Computed values

When Ti_Cr^{0} in TiTaCr4 (F-43m) (24-atom cell, chemical potentials of the pure elements) is calculated with r²SCAN, the formation energy E_f is 0.14 eV.
We ran PBEsol on V_Sn^{0} in Mg4AlSn (P4/mmm) (24-atom cell, chemical potentials of the pure elements) and found that its formation energy E_f is 1.75 eV.
When a neutral Ta vacancy in TaRu5 (C2/c) (36-atom cell, Ru-rich) is calculated with PBEsol, the formation energy E_f is 3.26 eV.
We ran PBEsol on Al_Fe^{0} in FeAl5 (I4/mcm) (supercell of 24 atoms, under aluminum-rich conditions) and found that its formation energy E_f is 0.67 eV.
We ran PBEsol on Cl_Co^{0} in a sheet of cobaltic chloride (supercell of 32 atoms, under chlorine-rich conditions) and found that its formation energy E_f is 1.90 eV.
We ran r2SCAN+SOC on V_Au^{0} (next to 2 Ag and 10 Au) in Au7Ag2 (P-31m) (supercell of 27 atoms, under gold-rich conditions) (remark: doubtful: it includes the strain energy of another functional's geometry) and found that its formation energy E_f is 0.63 eV.
We ran r²SCAN on H_i^{0} in Ca2Pt4GaSi3 (P-4m2) (40-atom cell, chemical potentials of the pure elements) and found that its formation energy E_f is 0.36 eV.
We ran PET-OMat-S (machine-learned potential) on V_Rh^{0} (site 2 of 3) in Rh5Ni2 (I4/mmm) (supercell of 35 atoms, under rhodium-rich conditions) and found that its formation energy E_f is 1.62 eV.
We ran mBEEF on V_Te^{0} in ZrPtSe2Te2 (P-3m1) (24-atom cell, chemical potentials of the pure elements) (remark: doubtful: it includes the strain energy of another functional's geometry) and found that its formation energy E_f is 1.36 eV.
We ran TPSS on V_Mg^{0} (next to 8 Mg) in D03 Mg3Y (supercell of 32 atoms, under yttrium-rich conditions) (remark: doubtful: it includes the strain energy of another functional's geometry) and found that its formation energy E_f is 1.78 eV.
We ran PET-OMat-S (machine-learned potential) on V_Ga^{0} in Ba2GaSnP (P-1) (30-atom cell, chemical potentials of the pure elements) and found that its formation energy E_f is 1.10 eV.
We ran SevenNet-0 (machine-learned potential) on V_Ti^{0} (next to 12 Fe and 4 Ti) in Ti3Fe8Al (P3m1) (36-atom cell, chemical potentials of the pure elements) and found that its formation energy E_f is 2.96 eV.
We ran HSE06 on a neutral Cu-on-Ta antisite in TaCuGaAl (Pmmm) (32-atom cell, from the pure elements) (remark: doubtful: it includes the strain energy of another functional's geometry) and found that its formation energy E_f is 1.27 eV.
When neutral antisite vanadium on the zirconium sublattice (site 2 of 2) in Hf3Zr4VN8 (R-3m) (32-atom cell, chemical potentials of the pure elements) is calculated with PBEsol, the formation energy E_f is 2.02 eV.
We ran r²SCAN on V_Se^{0} (site 2 of 4) in CdHg4SSe4 (Imm2) (30-atom cell, chemical potentials of the pure elements) and found that its formation energy E_f is 1.92 eV.
When Vac_O^{0} (3-fold site) in SrAlVO5 (C2/c) (32-atom cell, chemical potentials of the pure elements) is calculated with r2SCAN+D3(BJ), the formation energy E_f is 4.36 eV.
When V_O^{0} (site 5 of 5) in Al2Ge2O7 (P2_1/m) (44-atom cell, chemical potentials of the pure elements) is calculated with HSE06, the formation energy E_f is 3.99 eV.
When Al_Pt^{0} (4-fold site) in La2Pt3Al4Sn (P-4m2) (30-atom cell, chemical potentials of the pure elements) is calculated with HSE06 (remark: doubtful: it includes the strain energy of another functional's geometry), the formation energy E_f is 1.36 eV.
When a neutral H interstitial in Rb2ScInCl6 (R-3) (30-atom cell, from the pure elements) is calculated with r2SCAN+D3(BJ)-ATM, the formation energy E_f is 1.43 eV.
We ran SevenNet-l3i5 (machine-learned potential) on V_Ta^{0} (next to 2 As and 4 P) in Ta3MoAsP3 (Amm2) (24-atom cell, chemical potentials of the pure elements) and found that its formation energy E_f is 2.33 eV.
When Se_S^{0} (site 2 of 3) in Mo2S3Se (Pmc2_1) (24-atom cell, chemical potentials of the pure elements) is calculated with PET-MAD-S 1.6+D3(BJ) (machine-learned potential), the formation energy E_f is 0.52 eV.
When Ag_Cs^{0} in Cs2LuAgCl6 (Fm-3m) (40-atom cell, chemical potentials of the pure elements) is calculated with PBEsol, the formation energy E_f is 4.24 eV.
We ran r2SCAN+D4 on Zn_S^{0} (site 4 of 4) in Mg2Zn3S4Se (Imm2) (30-atom cell, chemical potentials of the pure elements) (remark: doubtful: it includes the strain energy of another functional's geometry) and found that its formation energy E_f is 5.60 eV.
We ran r²SCAN on Al_Pt^{0} in Pt2CuAl6 (Immm) (36-atom cell, chemical potentials of the pure elements) (remark: doubtful) and found that its formation energy E_f is 2.91 eV.